DFT-PBEsol run on kesterite-type Cu₂ZnSnS₄, -1.6% biaxial strain in the (001) plane finished: elastic strain energy = 2.888 meV/atom, mean biaxial stress (tension positive) = -1.414 GPa
GFN1-xTB (tight binding) run on GeSi3 (P2/m), -2.4% biaxial strain in the (100) plane, other dimensions held finished: elastic strain energy = 17.18 meV/atom, mean biaxial stress (tension positive) = -5.411 GPa
DFT-PBEsol run on TaWC₂ (P4/mmm), -1.2% biaxial strain in the (001) plane (remark: doubtful) finished: elastic strain energy = 9.173 meV/atom
DFT-PBEsol run on LaScAl₂O₆ (Imm2), +1.5% biaxial strain in the (010) plane finished: elastic strain energy = 5.092 meV/atom, mean biaxial stress (tension positive) = 5.507 GPa